First-principles data

compound	system	method	remark	result
thermal ALD of iridium films on Ir(111) from IrF6, with H2O as the second reactant	doses: 10 Pa for 2 s then 100 Pa for 10 s, with 5 s purges	a mean-field microkinetic model on optB88-vdW//rev-vdW-DF2 (worse than guessing on published processes)	this model missed its lab check; no growth of Ir; that may be false, as this functional puts deposition too far uphill	net Ir growth per cycle (400 °C) 0.00 atoms/nm²
thermal ALD of IrSi on Si-terminated IrSi(011) (axes b < a < c) from Ir(Me-amd)(CO)2, then Si2Cl6, then H2	doses: 10 Pa for 2 s then 100 Pa for 10 s then 100 Pa for 10 s, with 5 s purges, Me-amd: N,N'-dimethylacetamidinate	a mean-field microkinetic model on r2SCAN+rVV10//rev-vdW-DF2 (worse than guessing on published processes)	this model missed its lab check; growth from the precursor alone may be false; the precursor already loosens a ligand as it lands; the model has no sink for the precursor's carbon, so any that stays limits growth; no growth of IrSi; that may be false, as this functional puts deposition too far uphill; not yet steady	net Ir growth per cycle (200 °C) 0.00 atoms/nm²; net Si growth per cycle (200 °C) 0.00 atoms/nm²